Formula; Symmetry; System; Theory; Remark; Result
Q³ α-cristobalite SiO2(101) surface (4.9 SiOH nm⁻²); -; band of the symmetric C-H stretch of CH3 bonded to N (4 modes per cell) at the reacting site after the step O-H* + HfCp(NMe2)3 → O-Hf(C5H5)(NMe2)2* + HNMe2, 1.6 nm² supercell; DFT (PBEsol); "such values missed their lab check in r2SCAN+rVV10; the product may have lower forms"; harmonic wavenumber (intensity-weighted mean) 2887 cm-1
TaCoB2; Pnma; r2SCAN structure, axes b < a < c; r2SCAN + Boltzmann transport with a constant relaxation time; "this method missed its lab check on Hall coefficients for a constant mean free path; a component's sign depends on the scattering that is assumed"; "ordinary weak-field Hall coefficient at 295 K (negative if electron-like) (field along a) 4.71 ×10⁻¹⁰ m³/C; ordinary weak-field Hall coefficient at 295 K (negative if electron-like) (field along b) 2.49 ×10⁻¹⁰ m³/C; ordinary weak-field Hall coefficient at 295 K (negative if electron-like) (field along c) -1.52 ×10⁻¹⁰ m³/C; ordinary weak-field Hall coefficient at 295 K (negative if electron-like) (averaged over directions) 1.89 ×10⁻¹⁰ m³/C"